DFT results

Calculations on O3* → O2* + O* on Rh(211) already carrying 2.8 × 10¹⁴ CH2CHCH2/cm² (cell cross-section 1.07 nm^2) with rev-vdW-DF2 (remark: this method missed its lab check on clean surfaces' barriers; the layer rearranges into a higher form than its reference, and a lower one may exist; no saddle, as the path falls straight to the products; the top lies below the separated reactants or products) yield an energy at the proposed path's maximum minus that of the non-interacting adsorbed products of 2.47 eV and a peak energy of the proposed reaction pathway with respect to the gaseous reactant of -2.77 eV.
Calculations on the reaction O2* → 2 O* on Ru(0001) precovered with 5.9 CO per nm² (1.02 nm² cell) with RPBE//rev-vdW-DF2 (remark: no saddle, as the path falls straight to the products) yield an energy at the proposed path's maximum minus that of the non-interacting adsorbed products of 3.45 eV.